Crystal  Symmetry  Case  observed  Method  Remark  Result
zinc-blende cadmium sulphide  No. 216  uniaxially strained by -1% along [001]  unstrained CdS (zincblende, F-43m): band gap 2.4 eV (300 K, direct)  LDA  -  calculated minimum vertical band gap 0.833 eV
AgCuAl2 intermetallic  No. 119  -  -  LDA  -  average DOS within approximately ±0.2 eV of the Fermi level 0.359 states/eV per atom; ⟨vF⟩ 8.848 10⁵ m/s
TiSi4TaC6  No. 156  -  -  PBEsol  -  formation enthalpy -0.08 eV/atom
Ba2SrAs2O8  No. 166  -  -  PET-MAD-S 1.6+D3(BJ) (machine-learned potential)  -  C44 39.00 GPa; Hill-averaged Poisson ratio 0.296; longitudinal wave speed cL in a polycrystal 5.045 km/s; transverse wave speed cT in a polycrystalline solid 2.715 km/s; Debye temperature ΘD from the average sound velocity 365.1 K
Ga3B2P5  No. 44  -  -  PBEsol  -  lowest optical-branch frequency at the BZ center (negative for an imaginary mode) 90.58 cm-1
Pt3Cu  I4/mmm  on the lattice of Co3Cu  -  r2SCAN  -  lowest optical-branch frequency at the BZ center (negative for an imaginary mode) 169.6 cm-1
Pt2Ag3Au3 intermetallic  No. 69  -  -  LDA  -  volume 15.9 Å³ per atom
Cu2GeSSe2  No. 36  +2.4% equibiaxial strain in (010)  -  vdW-DF-C09  -  total energy per atom referenced to zero strain 8.344 meV/atom; mean in-plane normal stress in the tension-positive convention 2.563 GPa
Sc2ZnGa intermetallic  No. 123  -  -  PBEsol  -  formation enthalpy -0.54 eV/atom
HgZnSeTe  R3m  -  -  HSE06  -  formation enthalpy -0.45 eV/atom
BaCaAs2 (barium calcium arsenide)  No. 187  uniaxially strained by -2% along [1-100]  -  PBEsol  -  lowest optical-branch frequency at the BZ center (negative for an imaginary mode) 95.20 cm-1
CaYIrRh3 intermetallic  No. 160  -  -  CHGNet 0.3.0 (machine-learned potential)  without LO-TO splitting  highest-frequency Γ mode without LO–TO splitting 200 cm-1
HfNbP (hafnium niobium phosphide)  No. 189  -  -  HSE06  -  average DOS within approximately ±0.2 eV of the Fermi level 0.785 states/eV per atom
tetrafluorosilane  No. 217  -  -  GLLB-SC  -  calculated energy gap 13.99 eV
LaY3Te4F4  No. 10  -  -  PBEsol  doubtful: the cell and its end members may not have kept one structure  enthalpy of mixing ΔH_mix from the R-3m end members LaTeF and YTeF 40.52 meV/atom
LaTiIr2Ga intermetallic  No. 119  -  -  PBEsol  without LO-TO splitting  highest-frequency Γ mode without LO–TO splitting 266 cm-1